First-principles data

* Sn$_{2}$Ca$_{2}$AsP in #99: mBEEF formation enthalpy -0.81 eV per atom
* LiCuAl2Se4 in I-4: DFT (r2SCAN) formation enthalpy -1.01 eV per atom